First-principles data

With SevenNet-l3i5 (machine-learned potential), we obtain for Ta2MoO8 [Cmm2] (+2.4% biaxial strain in the (100) plane) an E_strained − E_unstrained of 14.66 meV/atom and a direction-averaged in-plane stress σip (positive for tension) of 6.244 GPa.
Calculations on stannite Cu2CdSnSe4 [I-42m] (-3% uniaxial strain along [100]) with DFT (PBEsol) yield an E_strained − E_unstrained of 2.335 meV/atom and a uniaxial stress (tension positive) of -0.983 GPa.
Calculations on Ti3Te4 [R-3] ((0001)-plane biaxial strain: +2%, cell clamped out of plane) with HISS+SOC yield an E_strained − E_unstrained of 5.430 meV/atom and a direction-averaged in-plane stress σip (positive for tension) of 1.440 GPa.
Calculations on SnCd2GeAs4 [I-42m] ([110]–[001] shear strain: +1.5%) with SevenNet-l3i5 (machine-learned potential) yield an E_strained − E_unstrained of 0.433 meV/atom and a stress in shear of 0.331 GPa.